DFT results

Within r²SCAN+rVV10, the etch step (*Si)SiHF2 + HCl(g) → *SiH + SiHClF2(g) (HCl breaking the last Si-Si back bond) on Si(111), with one H on each top Si atom (1.15 nm² cell) (remark: this method missed its lab check on barriers) is found to have an intrinsic activation barrier (referenced to the adsorbed reactants) of 1.33 eV, a relative TS energy (separated reactants = 0) of 1.13 eV and a transition-state energy relative to the adsorbed products of 2.17 eV.

Within PBEsol + Landauer transport, Ni substituting for Si at the asymmetric 104° grain boundary (2 -3 5)/(-1 0 -1) in MnP-type NiSi (lowest arrangement found, 3.16 antisite atoms per nm²) (remark: the same calculation in r2SCAN missed its lab check on pure metals' clean boundaries; a lower structure may exist; may not be converged) is found to have an area-normalized resistance of 1.75 fΩ m², an average electron reflection coefficient, incident from the (2 -3 5) grain of 49.7 %, an average electron reflection coefficient, incident from the (-1 0 -1) grain of 53.5 % and a G/A (Landauer) of 0.2940 ×10¹⁵ S/m².